Simulation summary

Within r²SCAN+rVV10, SiMe3Cl adsorbed on AlN(0001), with NH2 on three in four of the top Al atoms and NH3 on the rest (coverage 1.00 per nm², intact) (remark: the slab has an unscreened polarization field) is found to have a deformation energy of the surface of 0.01 eV, a deformation energy of the adsorbate of 0.01 eV, an interaction energy of the deformed adsorbate and surface of -0.44 eV and a nonlocal dispersion term of the adsorption energy of -0.27 eV.
Within r²SCAN+rVV10, NH3 adsorbed on dried amorphous SiO2, with strained, exposed Si and 1.4 free OH per nm² (coverage 0.69 per nm², intact) (remark: one small patch, and a learned potential made the glass; the surface is metastable, as it has a lower form) is found to have a deformation energy of the surface of 0.91 eV, a deformation energy of the adsorbate of 0.01 eV, an interaction energy of the deformed adsorbate and surface of -2.50 eV, a nonlocal dispersion term of the adsorption energy of -0.12 eV, a zero-point energy change on adsorption of 0.16 eV and a highest harmonic wavenumber of the adsorbate of 3564 cm-1.
Within r²SCAN+rVV10, GaMe3 adsorbed on bare monoclinic ZrO2(-111) (coverage 0.75 per nm², intact) is found to have a deformation energy of the surface of 0.20 eV, a deformation energy of the adsorbate of 0.29 eV, an interaction energy of the deformed adsorbate and surface of -2.06 eV and a nonlocal dispersion term of the adsorption energy of -0.48 eV.
Within r²SCAN+rVV10, (3-dimethylaminopropyl)dimethylindium adsorbed on hydroxylated wurtzite ZnO(0001), with 5.6 bridging OH per nm² (coverage 0.92 per nm², intact) (remark: partly dissociated, with a bond stretched by over 18%; the slab has an unscreened polarization field; a bond of the surface opens) is found to have a deformation energy of the surface of 0.87 eV, a deformation energy of the adsorbate of 1.07 eV, an interaction energy of the deformed adsorbate and surface of -3.85 eV and a nonlocal dispersion term of the adsorption energy of -0.73 eV.
Within r²SCAN+rVV10, BH3 adsorbed on bare α-Al2O3(0001) (coverage 0.73 per nm², intact) is found to have a deformation energy of the surface of 0.51 eV, a deformation energy of the adsorbate of 1.20 eV, an interaction energy of the deformed adsorbate and surface of -3.67 eV, a nonlocal dispersion term of the adsorption energy of -0.15 eV, a zero-point energy change on adsorption of 0.17 eV and a highest harmonic wavenumber of the adsorbate of 2625 cm-1.
InMe3 adsorbed on hydroxylated anatase TiO2(001), with 4.7 terminal OH per nm² (coverage 0.78 per nm², intact) was studied in r²SCAN+rVV10 (remark: the real surface's reconstruction is left out), where its deformation energy of the surface equals 0.17 eV, its deformation energy of the adsorbate equals 0.09 eV, its interaction energy of the deformed adsorbate and surface equals -1.24 eV and its nonlocal dispersion term of the adsorption energy equals -0.30 eV.
Within r²SCAN+rVV10, SiMe3Cl adsorbed on a free monolayer of MoS2, with one top S in 16 missing (coverage 0.72 per nm², intact) is found to have a deformation energy of the surface of 0.00 eV, a deformation energy of the adsorbate of 0.01 eV, an interaction energy of the deformed adsorbate and surface of -0.45 eV and a nonlocal dispersion term of the adsorption energy of -0.32 eV.
Within r²SCAN+rVV10, Mo(C6H6)2 on C(100)-(2×1):H with one H per dimer carbon (coverage 0.99 per nm², intact) is found to have a deformation energy of the surface of 0.00 eV, a deformation energy of the adsorbate of 0.00 eV, an interaction energy of the deformed adsorbate and surface of -0.48 eV and a nonlocal dispersion term of the adsorption energy of -0.45 eV.
Within r²SCAN+rVV10, O2 on the bare In2O3(111) surface, bixbyite structure (coverage 0.56 per nm², intact) is found to have a deformation energy of the surface of 0.00 eV, a deformation energy of the adsorbate of 0.00 eV, an interaction energy of the deformed adsorbate and surface of -0.27 eV, a nonlocal dispersion term of the adsorption energy of -0.13 eV, a zero-point energy change on adsorption of 0.02 eV and a highest harmonic wavenumber of the adsorbate of 1591 cm-1.
SiH3Me adsorbed on bare Cu(111) (coverage 1.14 per nm², intact) was studied in r²SCAN+rVV10, where its deformation energy of the surface equals 0.06 eV, its deformation energy of the adsorbate equals 1.44 eV, its interaction energy of the deformed adsorbate and surface equals -2.18 eV and its nonlocal dispersion term of the adsorption energy equals -0.33 eV.
Within r²SCAN+rVV10, AsH3 adsorbed on Cl-terminated Ge(100)-(2×1) with one Cl per dimer atom (coverage 0.78 per nm², intact) is found to have a deformation energy of the surface of 0.00 eV, a deformation energy of the adsorbate of 0.00 eV, an interaction energy of the deformed adsorbate and surface of -0.16 eV, a nonlocal dispersion term of the adsorption energy of -0.10 eV, a zero-point energy change on adsorption of 0.02 eV and a highest harmonic wavenumber of the adsorbate of 2212 cm-1.
O3 adsorbed on amorphous HfO2 with 6.7 F per nm² (coverage 0.84 per nm², intact) was studied in r²SCAN+rVV10 (remark: the gap nearly closes, so it's sensitive to the cell and method; one small patch, and a learned potential made the glass; the surface is metastable, as it has a lower form), where its deformation energy of the surface equals 0.58 eV, its deformation energy of the adsorbate equals 0.19 eV, its interaction energy of the deformed adsorbate and surface equals -1.79 eV, its nonlocal dispersion term of the adsorption energy equals -0.20 eV, its zero-point energy change on adsorption equals 0.05 eV and its highest harmonic wavenumber of the adsorbate equals 1078 cm-1.
Within r²SCAN+rVV10, iPrOH adsorbed on β-Si3N4(0001) with 6.0 F and 6.0 NH per nm² (coverage 0.67 per nm², intact) is found to have a deformation energy of the surface of 0.07 eV, a deformation energy of the adsorbate of 0.01 eV, an interaction energy of the deformed adsorbate and surface of -0.71 eV and a nonlocal dispersion term of the adsorption energy of -0.26 eV.
SF6 adsorbed on H-terminated Si(100)-(2×1) with one H per dimer atom (coverage 0.85 per nm², intact) was studied in r²SCAN+rVV10 (remark: at best metastable, as a reacted form is lower in r2SCAN+rVV10), where its deformation energy of the surface equals 0.00 eV, its deformation energy of the adsorbate equals 0.00 eV, its interaction energy of the deformed adsorbate and surface equals -0.23 eV and its nonlocal dispersion term of the adsorption energy equals -0.19 eV.
H2O2 adsorbed on bare cubic TaN(100), distorted (coverage 0.65 per nm², intact) was studied in r²SCAN+rVV10 (remark: the thin slab distorts; the surface is metastable, as it has a lower form; at best metastable, as a reacted form is lower in r2SCAN+rVV10), where its deformation energy of the surface equals 0.08 eV, its deformation energy of the adsorbate equals 0.04 eV, its interaction energy of the deformed adsorbate and surface equals -1.34 eV, its nonlocal dispersion term of the adsorption energy equals -0.19 eV, its zero-point energy change on adsorption equals 0.05 eV and its highest harmonic wavenumber of the adsorbate equals 3623 cm-1.
Within r²SCAN+rVV10, Ta(NtBu)(NEt2)3 adsorbed on TiN(111), with a full layer of NH in the places of the next N (coverage 0.68 per nm², intact) (remark: an idealized termination) is found to have a deformation energy of the surface of 0.02 eV, a deformation energy of the adsorbate of 0.05 eV, an interaction energy of the deformed adsorbate and surface of -1.19 eV and a nonlocal dispersion term of the adsorption energy of -0.98 eV.
HfCp(NMe2)3 adsorbed on 4H-SiC(0001), with one H on each top Si atom (coverage 1.02 per nm², intact) was studied in r²SCAN+rVV10, where its deformation energy of the surface equals 0.00 eV, its deformation energy of the adsorbate equals 0.03 eV, its interaction energy of the deformed adsorbate and surface equals -0.58 eV and its nonlocal dispersion term of the adsorption energy equals -0.56 eV.
Within r²SCAN+rVV10, SiMe3(NHSiMe3) adsorbed on bare β-Mo2N(001) (coverage 0.69 per nm², intact) (remark: the surface is metastable, as it has a lower form; at best metastable, as a reacted form is lower in r2SCAN+rVV10) is found to have a deformation energy of the surface of 0.17 eV, a deformation energy of the adsorbate of 0.59 eV, an interaction energy of the deformed adsorbate and surface of -2.08 eV and a nonlocal dispersion term of the adsorption energy of -0.90 eV.
Sn(NMe2)4 adsorbed on Mo(110), with half a layer of O in threefold hollows (2×1) (coverage 0.89 per nm², intact) was studied in r²SCAN+rVV10, where its deformation energy of the surface equals 0.60 eV, its deformation energy of the adsorbate equals 1.43 eV, its interaction energy of the deformed adsorbate and surface equals -4.90 eV and its nonlocal dispersion term of the adsorption energy equals -1.33 eV.
Within r²SCAN+rVV10, (3-aminopropyl)triethoxysilane adsorbed on Si0.5Ge0.5(100)-(2×1), with one H on each dimer atom (coverage 0.41 per nm², intact) (remark: one random arrangement of the alloy) is found to have a deformation energy of the surface of 0.01 eV, a deformation energy of the adsorbate of 0.01 eV, an interaction energy of the deformed adsorbate and surface of -0.70 eV and a nonlocal dispersion term of the adsorption energy of -0.44 eV.
HfCl4 on an isolated monolayer of WS2 (coverage 0.72 per nm², intact) was studied in r²SCAN+rVV10, where its deformation energy of the surface equals 0.00 eV, its deformation energy of the adsorbate equals 0.01 eV, its interaction energy of the deformed adsorbate and surface equals -0.45 eV, its nonlocal dispersion term of the adsorption energy equals -0.34 eV, its zero-point energy change on adsorption equals 0.01 eV and its highest harmonic wavenumber of the adsorbate equals 397 cm-1.
Within r²SCAN+rVV10, AlCl3 adsorbed on fluorinated MgO(111), with 13.1 bridging F per nm² (coverage 1.09 per nm², intact) is found to have a deformation energy of the surface of 0.30 eV, a deformation energy of the adsorbate of 0.26 eV, an interaction energy of the deformed adsorbate and surface of -1.18 eV, a nonlocal dispersion term of the adsorption energy of -0.31 eV, a zero-point energy change on adsorption of 0.03 eV and a highest harmonic wavenumber of the adsorbate of 586 cm-1.
Within r²SCAN+rVV10, acetic acid adsorbed on GaN(0001), with NH2 on three in four of the top Ga atoms and NH3 on the rest (coverage 0.95 per nm², intact) (remark: the slab has an unscreened polarization field; at best metastable, as a reacted form is lower in r2SCAN+rVV10) is found to have a deformation energy of the surface of 0.13 eV, a deformation energy of the adsorbate of 0.11 eV, an interaction energy of the deformed adsorbate and surface of -0.89 eV and a nonlocal dispersion term of the adsorption energy of -0.18 eV.
SiH3(NiPr2) on bare C54-phase TiSi2(001) (coverage 0.64 per nm², intact) was studied in r²SCAN+rVV10 (remark: the thin slab distorts; the surface is metastable, as it has a lower form; a bond of the surface opens), where its deformation energy of the surface equals 0.35 eV, its deformation energy of the adsorbate equals 1.91 eV, its interaction energy of the deformed adsorbate and surface equals -3.80 eV and its nonlocal dispersion term of the adsorption energy equals -0.57 eV.
WF6 adsorbed on hydroxylated β-Ga2O3(010), with 5.8 terminal OH and 5.8 bridging OH per nm² (coverage 0.73 per nm², intact) was studied in r²SCAN+rVV10 (remark: at best metastable, as a reacted form is lower in r2SCAN+rVV10; a bond of the surface opens), where its deformation energy of the surface equals 3.98 eV, its deformation energy of the adsorbate equals 3.98 eV, its interaction energy of the deformed adsorbate and surface equals -9.27 eV and its nonlocal dispersion term of the adsorption energy equals -0.52 eV.
atomic Cl/Co(0001), clean surface (coverage 1.19 per nm²) was studied in r²SCAN+rVV10, where its deformation energy of the surface equals 0.09 eV, its interaction energy of the deformed adsorbate and surface equals -4.09 eV, its nonlocal dispersion term of the adsorption energy equals -0.18 eV, its zero-point energy change on adsorption equals 0.03 eV and its highest harmonic wavenumber of the adsorbate equals 309 cm-1.
MoCl5 on the bare iridium (111) surface (coverage 0.98 per nm², intact) was studied in r²SCAN+rVV10, where its deformation energy of the surface equals 0.38 eV, its deformation energy of the adsorbate equals 2.89 eV, its interaction energy of the deformed adsorbate and surface equals -7.42 eV, its nonlocal dispersion term of the adsorption energy equals -1.00 eV, its zero-point energy change on adsorption equals 0.03 eV and its highest harmonic wavenumber of the adsorbate equals 365 cm-1.
Within r²SCAN+rVV10, HfF4 adsorbed on the clean Cu2O(111) surface (coverage 0.81 per nm², intact) (remark: distant slab atoms move, so it may depend on the cell's size; the surface is metastable, as it has a lower form) is found to have a deformation energy of the surface of 1.08 eV, a deformation energy of the adsorbate of 1.40 eV, an interaction energy of the deformed adsorbate and surface of -4.79 eV, a nonlocal dispersion term of the adsorption energy of -0.35 eV, a zero-point energy change on adsorption of 0.03 eV and a highest harmonic wavenumber of the adsorbate of 668 cm-1.
benzotriazole adsorbed on bare NiAl(110) (coverage 1.08 per nm², intact) was studied in r²SCAN+rVV10, where its deformation energy of the surface equals 0.30 eV, its deformation energy of the adsorbate equals 0.08 eV, its interaction energy of the deformed adsorbate and surface equals -1.57 eV and its nonlocal dispersion term of the adsorption energy equals -0.42 eV.